Simulation summary

Crystal; Case; Theory; Remark; Electron affinity (EA) [eV]
SnPbO2; nanosheet, +0.5% uniaxial strain in its plane, at right angles to a shortest lattice vector; MS2; -; 2.23
Ge2SeTe; sheet, +2% biaxial strain in its plane; LDA; -; 3.98
GaTlTe2; nanosheet, +1.5% uniaxial strain in its plane, at right angles to a shortest lattice vector, other dimensions held; PBEsol; doubtful; 4.19
PbO; sheet; HSE06; -; 1.79
As; nanosheet; HSE06@PBE; -; 3.53
GeBiSbTe4; nanosheet, +1% uniaxial strain in its plane, at right angles to a shortest lattice vector; PBEsol; doubtful; 5.03
HfZrAs2I2; sheet; PBE0@PBE; doubtful; 2.93
PTeAsSe2; nanosheet, +1.5% uniaxial strain in its plane, at right angles to a shortest lattice vector; LAK; doubtful; 4.53